DFT results

r2SCAN+rVV10 gives monoclinic CoNi2Bi2S2 [C2/m, monoclinic] a density of 8.76 g/cm³, an energy above competing phases of 46 meV/atom, a cohesive energy of 4.00 eV/atom and a states at Fermi level of 0.35 per eV per atom. DFT-r2SCAN predicts that monoclinic Zr6CN5 [C2/m, monoclinic] has a density of 7.12 g/cm³, an energy above competing phases of 1 meV/atom, a cohesive energy of 7.29 eV/atom and a states at Fermi level of 0.27 per eV per atom. DFT-r2SCAN gives cubic MgHfW3O12 [P2_13, cubic] a density of 4.80 g/cm³, an energy above competing phases of 46 meV/atom and a cohesive energy of 6.54 eV/atom. r2SCANh gives Cu16Zn8HfGe7S32 [P-4] a density of 4.51 g/cm³ and an energy above competing phases of 10 meV/atom. r2SCAN+U gives monoclinic MoO(AsO4) [Cc, monoclinic] a density of 4.22 g/cm³ and an energy above competing phases of 21 meV/atom. vdW-DF-cx predicts that trigonal GeS2 (germanium(IV) sulfide) [P-3c1, trigonal] has a density of 3.67 g/cm³ and an energy above competing phases of 73 meV/atom. When GeS2 (orthorhombic, Fdd2) is measured, the density is 2.94 g/cm³ (287 K). DFT-HSE06 predicts that cubic Pd16Se7 [I-43m, cubic] has a density of 9.53 g/cm³ and an energy above competing phases of 26 meV/atom. r2SCAN+rVV10 predicts that trigonal SrBi2O6 [P-31m, trigonal] has a density of 7.03 g/cm³, an energy above competing phases of 34 meV/atom and a cohesive energy of 4.23 eV/atom.